Calculated properties

At the DFT-PBEsol level, Ga3Al9O16N2 [P1] (middle pair) shows a lattice constant a of 6.444 Å, a lattice constant b of 7.431 Å, a lattice constant c of 7.473 Å and a shortest distance between the two N atoms of 3.694 Å.